First-principles data

Ni(NO3)2 (space group #205) by HSE06 -> maximum magnitude of the atomic-sphere moment μ(Ni) 1.75 μ_B
CaMoSbO6 (space group #15) by HSE06 -> maximum magnitude of the atomic-sphere moment μ(Mo) 0.51 μ_B